First-principles data

At the binary-encounter-Bethe (BEB) theory on G0W0 levels//ωB97X-D3(BJ) level, gaseous SnCl2 (name: tin dichloride) (remark: not checked against measurements) shows an E(σ_max) for electron-impact ionization of 61 eV.